ordered PbZr$_{0.5}$Ti$_{0.5}$O$_3$ (R3m), substitutional manganese on the zirconium site (MnZr) by DD-RSH-CAM => nearest-neighbour Mn–O distance, charge state +3 1.79 Å, Mn off-site displacement, q = +3 0.34 Å, nearest-neighbour Mn–O distance, charge state 0 1.82 Å, Mn off-site displacement, q = 0 0.23 Å, nearest-neighbour Mn–O distance, charge state -1 1.89 Å, Mn off-site displacement, q = -1 0.21 Å
4H-SiC, arsenic interstitial (As$_\text{i}$), polytype 4H, defect charge +5, excl. free-carrier scattering, directional avg. by HSE06 (partly with r2SCAN force constants) + T-matrix and Boltzmann transport (remark: the same calculation in r2SCAN missed its lab check on dopants that give free carriers; the defect's scattering is probably a little low; from a small supercell, whose images affect the defect strongly) => concentration of defects at which the phonon thermal conductivity at room temperature falls by 10% 2.9e+18 cm^-3, concentration of defects at which the phonon thermal conductivity at room temperature falls by 50% 4.4e+19 cm^-3
dissociation of adsorbed N$_2$ into 2 N adatoms on the Si-terminated Mo$_5$Si$_3$(110) surface by r2SCAN+rVV10//rev-vdW-DF2 (remark: not checked against measurements) => reaction energy for separately adsorbed reactants and products -1.63 eV
O$_3$* on O-precovered Ru(10$\bar{1}$5), 8.9 O nm⁻², cell cross-section 1.35 nm^2 by rev-vdW-DF2 (remark: this method missed its lab check on clean surfaces; an adsorbed state may be short-lived; it may split as it lands; the search may have missed a lower arrangement of the layer) => E$_{ads}$ (negative if bound) -2.57 eV, E$_{ads}$ − E$_{ads}$(clean surface), positive if weaker 1.43 eV
2H-MoSe2 (P63/mmc) with Ge on 2.08% of the Se sites (6.7×10²⁰ cm⁻³), bulk layered crystal, periodic array of neutral dopants, at the undoped r2SCAN+rVV10 lattice, no spin-orbit coupling by LAK on r2SCAN+rVV10 geometries (remark: not checked against measurements) => doping-induced shift of the lowest level of the split conduction band edge -0.031 eV, unfolded spectral weight of the lowest component of the split conduction band minimum 40 %, shift of the second-lowest split CBM level upon doping 0.040 eV, CB-edge spectral weight in the 2nd-lowest split level 47 %, shift ΔE of the third-lowest CBM-derived level upon doping 0.104 eV, spectral weight of the third-lowest level of the split bottom of the conduction band 9 %
wurtzite AlN (P63mc), Ge on Al's site next to Zr on Al's site, charge 0, atom: Ge with 3 N at 1.96 to 1.98 Å, part of the defect by HSE06 ΔSCF on r2SCAN geometries (remark: such values missed their lab check) => Ge 2p XPS chemical shift vs. Ge on the Al site (q = +1) -1.77 eV
single Zn adatom at a type-A step edge (square microfacet) of Au(111) by r2SCAN+rVV10 => energy change for attachment to the step from the lower terrace, relative to the terrace site -0.768 eV
(B, F) co-doped anatase TiO$_2$ (1 B_Ti + 1 F_O in 16 f.u.), space group P1, fully optimized lattice, most stable atomic arrangement found by HSE06 on r2SCAN+rVV10 geometries (remark: not checked against measurements) => calculated energy gap 3.75 eV
Ni$_2$Al$_3$ (P$\bar{3}$m1), D5_13, tensile loading in the [0001] direction under uniaxial stress by r2SCAN meta-GGA => lowest vibrational frequency of a small supercell strained 17.5% in tension (rigid translations removed, imaginary shown as negative) 1.97 THz
amorphous In-Ga-Zn oxide (In:Ga:Zn = 1:1:2), In atom (neighbours O at 2.10, 2.11, 2.12, 2.39 and 2.48 Å; nearest metal Ga at 2.92 Å; 2.01 Å from the defect) at an O vacancy with one H 4.0 Å away (charge 0; as H on metal; the missing O was bonded to 2 In and 2 Zn; the metals nearest to the vacant site are Ga at 1.8 Å, In at 2.0 Å, Zn at 2.1 Å, Zn at 2.8 Å and Zn at 3.3 Å) by LAK on r2SCAN geometries (remark: a learned potential made the glass; this form is never the stable one in HSE06) => spin-up minus spin-down s-electron count in the atomic PAW sphere 0.021 electrons, p-projected spin density integrated over the atomic PAW sphere 0.023 electrons, net spin of d character in the atom's projector augmented-wave sphere 0.007 electrons
Hf-site In near the a-HfO$_2$/a-In$_3$GaZn$_2$O$_8$ interface, depth 1.2 Å in a-HfO$_2$ from interface 2, CN(O) = 6, E$_F$ at the a-In$_3$GaZn$_2$O$_8$ VBM, chemical potentials from tetragonal In and hcp Hf by r2SCAN meta-GGA (remark: one site in one model; not checked against measurements) => formation energy (q = +1) 7.22 eV, formation energy (q = 0) 7.66 eV, formation energy (q = -1) 7.88 eV
ZnF2(110) with one added ZnF2 unit, reaction Zn(HCOO)* + F* + HCOOH(g) → Zn(HCOO)2* + HF(g) at the added Zn atom (originally bonded to 5 F), 1.65 nm² cell by r2SCAN+rVV10 (remark: not checked against measurements) => reaction energy of the ligand's uptake -0.54 eV
GeO$_2$(110) (rutile, initially clean) following 1:2 O-to-Cl exchange of 3.7 O/nm², reaction O(surface) + Cl2(g) → 2 Cl(surface) + 1/2 O2(g), 1.07 nm^2 surface supercell by RPBE//r2SCAN+rVV10 (remark: not checked against measurements; sensitive to the slab's thickness) => integral reaction energy at this coverage, averaged from zero coverage 0.67 eV
amorphous HfO2 and amorphous SiO2 between TiN(001) electrodes with 1.7 more O per nm², O atom (bonded to 2 Hf at 2.05 to 2.14 Å and 1 Ti at 2.06 Å; 2.8 Å from the defect's centre; 2.1 Å into the amorphous HfO2 from the electrode's outer plane) at an N vacancy (in the electrode's outer plane against the amorphous HfO2) in a stack by PBEsol ΔSCF on r2SCAN geometries (remark: atoms' shifts narrowly missed their lab check; one small model of the interface; the stack has a lower, rebuilt form; the oxide's binding energies are probably too high) => O 1s CEBE (zero at E$_F$, scale calibrated to one measured line) 530.67 eV
wurtzite-type Zn$_{0.67}$Mg$_{0.33}$O(0001) capacitor with Zr-terminated ZrN(111) electrodes at zero bias, rock-salt ZrN contacts strained to fit a film 8 cation layers thick, ordered alloy with the less common cation in zigzag chains, single polarization domain by PBEsol with a finer k-mesh on r2SCAN+rVV10 geometries (remark: the same calculation in HSE06 missed its lab check; an interface reacted; carriers spilled into the film in r2SCAN+rVV10, so barriers and fields reflect a pinned band edge, not the interface) => electron Schottky barrier height with polarization pointing away from the interface -0.23 eV, electron Schottky barrier height with polarization pointing toward the interface -0.88 eV, hole barrier height for polarization directed away from the interface 1.85 eV, hole Schottky barrier height with polarization pointing toward the interface 2.49 eV
V_Si defect in the near-interface region of SiO$_2$-on-Si$_{0.75}$Ge$_{0.25}$(001) with Si$_{0.75}$Ge$_{0.25}$ pseudomorphically strained to Si, 0.9 Å deep in Si$_{0.75}$Ge$_{0.25}$ from interface 1, site coordinated by 2 O and 2 Si by HSE06 hybrid DFT (remark: one site in one model; the defect moves or rebonds away from this site; includes a wider rearrangement of the stack; not converged with the cell's size; this method missed its lab check) => position of the vertical 0 → -1 level above the top of the valence band of Si$_{0.75}$Ge$_{0.25}$ 0.77 eV, energy gained by relaxing the defect in charge state -1 from the geometry of charge state 0 0.13 eV, position of the vertical -1 → 0 level above the top of the valence band of Si$_{0.75}$Ge$_{0.25}$ 0.53 eV, energy gained by relaxing the defect in charge state 0 from the geometry of charge state -1 0.12 eV, ΔQ between the relaxed geometries of charge states 0 and -1 2.2 amu^½ Å
ordered Hf$_{0.5}$Zr$_{0.5}$O$_2$ (Pc), pair made of the hydrogen interstitial and substitutional tantalum on the hafnium site (H$_\text{i}$–Ta$_\text{Hf}$), spin-polarized, total moment 0 μB at charge state -2 and 1 μB at charge state -3 by HSE06 hybrid DFT (remark: such barriers missed their lab check, and real ones can be far lower) => classical barrier for electron capture at charge state -2 (configuration-coordinate diagram) 0.02 eV, electron capture barrier from Marcus theory (initial charge state -2) 0.03 eV
GaSb (F$\bar{4}$3m), under (111)[$\bar{1}$$\bar{1}$2] shear, all other stress components relaxed by r2SCAN meta-GGA (remark: this method missed its lab check) => theoretical shear strength at the first true-stress peak 6.82 GPa, normalized ideal shear strength τ$_{max}$/G 0.239
gaseous GaMe(iBu), name: isobutyl(methyl)gallium by binary-encounter-Bethe (BEB) theory on G0W0 levels//ωB97X-D3(BJ) (remark: this method missed its lab check) => peak total electron-impact ionisation cross-section 19.0 Å²
otherwise H-terminated diamond (111) surface, reaction SiH2(g) → SiH2* (addition to dangling bonds; the Si atom bridges the two sites) at two neighbouring top atoms (bare C and bare C), periodic surface cell, 0.88 nm² by r2SCAN+rVV10 => net charge of the reacting Si atom from Bader analysis of the transition state 2.08 e
fully dehydroxylated α-quartz SiO$_2$(0001) surface terminated by siloxane bridges, reaction AlMe3 → AlMe2* + Me* (dissociative adsorption), slab area 1.44 nm² per cell by r2SCAN+rVV10 (remark: not checked against measurements) => energy change on reactant adsorption (adsorbed minus separated) -0.57 eV
AlN (wurtzite), Mg content 16.7% and Si content 16.7% of cation sites, (0001) film, in-plane biaxial strain -3%, a single quasi-random Al$_{32}$Mg$_8$Si$_8$N$_{48}$ configuration, best (lowest) unconstrained path found for reversing P in 48 f.u. by r2SCAN+rVV10 => V‡ per cation site 20.48 Å^3, saddle-point c/a ratio 1.712, calculated energy gap (at the transition state) 2.94 eV
an N dangling bond (backed by three Si) with added F near the interface of Si3N4 on Si(111), 5.1 Å into the amorphous Si3N4 from interface 1 by HSE06 hybrid DFT (remark: one site in one model; the site was built around H, so may be tight; a lower structure may be missing; not checked against measurements) => F binding energy (positive if bound) relative to interstitial F 5.2 Å into amorphous Si$_3$N$_4$, Fermi level at the VBM of Si -1.78 eV, F dissociation energy to an interstitial site 5.2 Å into a-Si$_3$N$_4$, E$_F$ at the silicon midgap (positive if bound) -2.90 eV, binding energy of F referenced to interstitial F (5.2 Å into the amorphous Si$_3$N$_4$), Fermi energy at the CBM of Si, positive = bound -4.03 eV
reaction Al(hfac)Cl2* → Al(hfac)Cl* + Cl* on Al/Cu-terminated η2-CuAl(001) (axes b < c < a), hfac: hexafluoroacetylacetonate by rev-vdW-DF2 => Al-Cl bond length in the transition state (breaking bond) 3.27 Å, absolute value of the transition-state imaginary frequency, frozen slab 11 cm⁻¹, Bader charge on the adsorbate in the transition state (net) -2.17 e, ZPVE correction to the forward barrier height 0.00 eV
amorphous In-Ga-O with In:Ga = 1:5, Ga atom (bonded to 5 O; 3.12 Å from the defect) at interstitial H (charge -1; as H on metal; nearest metals Ga at 1.6 Å, Ga at 1.7 Å, Ga at 2.7 Å, Ga at 3.1 Å and Ga at 3.1 Å) by LAK on r2SCAN geometries (remark: such values missed their lab check; a learned potential made the glass; usually not the lowest form at this charge) => NQCC C_Q for Ga-71 -14.5 MHz
gaseous Ga(OAc)3, name: tris(acetato)gallium by binary-encounter-Bethe (BEB) theory on G0W0 levels//ωB97X-D3(BJ) (remark: not checked against measurements) => electron-impact total ionization cross section (TICS) at 12 eV 0.217 Å², electron-impact total ionization cross section (TICS) at 15 eV 1.87 Å², electron-impact total ionization cross section (TICS) at 20 eV 6.72 Å², electron-impact total ionization cross section (TICS) at 30 eV 14.8 Å², electron-impact total ionization cross section (TICS) at 50 eV 22.7 Å², electron-impact total ionization cross section (TICS) at 70 eV 25.3 Å²
V_N + O near the Al$_2$O$_3$/GaN(0001) interface, 1.5 Å from the Al$_2$O$_3$/Ga-face GaN(0001) interface (interface 1), on the GaN side by HSE06 hybrid DFT (remark: one site in one model; one charge is only metastable; its depth differs with its charge; this method missed its lab check) => (+1/-1) charge transition level above the VBM of GaN 3.27 eV
surface reaction Al(CH$_2$CHCH$_2$)(N(CH$_3$)$_2$)(ads) → Al(CH$_2$CHCH$_2$)(ads) + N(CH$_3$)$_2$(ads) on NiAl(100) with Al termination by harmonic transition-state theory on rev-vdW-DF2 (remark: this method missed its lab check on barriers) => log10 of the forward rate constant in s⁻¹ at 200 °C 4.7, log10 of the forward rate constant in s⁻¹ at 300 °C 6.2, log10 of the forward rate constant in s⁻¹ at 400 °C 7.2, base-10 logarithm of the per-site reverse rate constant in s⁻¹ at 300 °C and unit coverages 5.9
pristine cobalt (0001) substrate, surface Co atom (bonded to 9 Co, and to 2 C and Ru of the adsorbate; 0.1 Å above the adsorbate-free surface's top heavy atom) beside intact adsorbed tricarbonyl(1,3-cyclohexadiene)ruthenium, θ = 1.19 nm⁻² by PBEsol ΔSCF on r2SCAN+rVV10 geometries (remark: its lab check passed, but had no case like this; about the mean of a spin-split line) => binding energy offset of the cobalt 2p3/2 photoemission peak from the substrate's own peak -0.04 eV
Ge, substitutional cadmium impurity (CdGe), at the measured lattice, charge -1, spin 1/2, about Cs symmetry, nucleus: Ge with 4 Ge at 2.44 to 2.45 Å, 3.92 Å from the atom with the most spin by PBEsol on HSE06 geometries (remark: probably depends on the cell's size; sensitive to the k-mesh; the isotropic part lacks core polarization) => a$_{iso}$(⁷³Ge) -3.03 MHz, uniaxial part (A∥ − A$_{iso}$)/2 of the Ge-73 hyperfine tensor -1.25 MHz
H_i in a-In-Si-Zn-O (In:Si:Zn = 3:1:2), simulation cell of 145 atoms, sample ID 5 by r2SCAN meta-GGA (remark: a learned potential made the glass; not checked against measurements) => site-averaged energy over all O sites above the lowest-energy form found, q = +1 1.10 eV, std. dev. of E over all O sites, charge state +1 0.52 eV
A-La$_2$O$_3$, substitutional copper on the lanthanum site (CuLa), charge +2, spin 1, about C1 symmetry, nucleus: Cu with 4 O at 1.84 to 1.88 Å and 2 La at 3.21 to 3.22 Å, part of the defect, 3.66 Å from the atom with the most spin by DD-PBE0 on HSE06 geometries (remark: not checked against measurements; a lower, rearranged state exists) => ⁶³Cu quadrupole coupling constant C$_Q$ 73.7 MHz